First-principles data

When MoHf₄N₄ in No. 87 is calculated with the Boltzmann equation for a metal (r²SCAN, scaled by Ziman's formula, with PBEsol's spin-orbit correction), the phonon-limited resistivity at 77 K from the Ziman formula (r2SCAN, including any spin-orbit correction) is 5.12 μΩ-cm.
When InPa in No. 187 is calculated with the Boltzmann equation for a metal (r²SCAN, scaled by Ziman's formula, with PBEsol's spin-orbit correction), the phonon-limited resistivity at 77 K from the Ziman formula (r2SCAN, including any spin-orbit correction) is 2.12 μΩ-cm.
We ran the Boltzmann equation for a metal (r²SCAN, scaled by Ziman's formula, with PBEsol's spin-orbit correction) on AlPtGe in No. 216 and found that its phonon-limited resistivity at 77 K from the Ziman formula (r2SCAN, including any spin-orbit correction) is 2.30 μΩ-cm.
When Al₂AuTh in No. 63 (spin-orbit: if heavy) is calculated with the Boltzmann equation for a metal (r²SCAN, scaled by Ziman's formula, with PBEsol's spin-orbit correction), the phonon-limited resistivity at 77 K from the Ziman formula (r2SCAN, including any spin-orbit correction) is 13.55 μΩ-cm.
When Au₃Ba₂Si in No. 69 is calculated with the Boltzmann equation for a metal (r²SCAN, scaled by Ziman's formula, with PBEsol's spin-orbit correction), the phonon-limited resistivity at 77 K from the Ziman formula (r2SCAN, including any spin-orbit correction) is 19.04 μΩ-cm.
We ran the Boltzmann equation for a metal (r²SCAN, scaled by Ziman's formula, with PBEsol's spin-orbit correction) on Zr5GaSb3 in P63/mcm and found that its phonon-limited resistivity at 77 K from the Ziman formula (r2SCAN, including any spin-orbit correction) is 9.31 μΩ-cm.
When TlAg₅Mg₆ in No. 65 is calculated with the Boltzmann equation for a metal (r²SCAN, scaled by Ziman's formula, with PBEsol's spin-orbit correction), the phonon-limited resistivity at 77 K from the Ziman formula (r2SCAN, including any spin-orbit correction) is 1.61 μΩ-cm.
We ran the Boltzmann equation for a metal (r²SCAN, scaled by Ziman's formula, with PBEsol's spin-orbit correction) on Ti₃HfN₄ in No. 221 and found that its phonon-limited resistivity at 77 K from the Ziman formula (r2SCAN, including any spin-orbit correction) is 2.15 μΩ-cm.
When W₂Ta in No. 139 (spin-orbit: if heavy) is calculated with the Boltzmann equation for a metal (r²SCAN, scaled by Ziman's formula, with PBEsol's spin-orbit correction), the phonon-limited resistivity at 77 K from the Ziman formula (r2SCAN, including any spin-orbit correction) is 0.78 μΩ-cm.
When Ta₂Ti₂C₃ in No. 12 is calculated with the Boltzmann equation for a metal (r²SCAN, scaled by Ziman's formula, with PBEsol's spin-orbit correction), the phonon-limited resistivity at 77 K from the Ziman formula (r2SCAN, including any spin-orbit correction) is 2.76 μΩ-cm.
When IrNaP in No. 129 is calculated with the Boltzmann equation for a metal (r²SCAN, scaled by Ziman's formula, with PBEsol's spin-orbit correction), the phonon-limited resistivity at 77 K from the Ziman formula (r2SCAN, including any spin-orbit correction) is 17.86 μΩ-cm.
We ran the Boltzmann equation for a metal (r²SCAN, scaled by Ziman's formula, with PBEsol's spin-orbit correction) on TiPt8 in I4/mmm and found that its phonon-limited resistivity at 77 K from the Ziman formula (r2SCAN, including any spin-orbit correction) is 3.56 μΩ-cm.
We ran the Boltzmann equation for a metal (r²SCAN, scaled by Ziman's formula, with PBEsol's spin-orbit correction) on TaNb in Cmmm and found that its phonon-limited resistivity at 77 K from the Ziman formula (r2SCAN, including any spin-orbit correction) is 3.43 μΩ-cm.
We ran the Boltzmann equation for a metal (r²SCAN, scaled by Ziman's formula, with PBEsol's spin-orbit correction) on Hf₅Sc in No. 189 and found that its phonon-limited resistivity at 77 K from the Ziman formula (r2SCAN, including any spin-orbit correction) is 7.29 μΩ-cm.
We ran the Boltzmann equation for a metal (r²SCAN, scaled by Ziman's formula, with PBEsol's spin-orbit correction) on CoZr₆Sb₂ in No. 189 and found that its phonon-limited resistivity at 77 K from the Ziman formula (r2SCAN, including any spin-orbit correction) is 10.13 μΩ-cm.
When RhHfLa in No. 129 is calculated with the Boltzmann equation for a metal (r²SCAN, scaled by Ziman's formula, with PBEsol's spin-orbit correction), the phonon-limited resistivity at 77 K from the Ziman formula (r2SCAN, including any spin-orbit correction) is 8.53 μΩ-cm.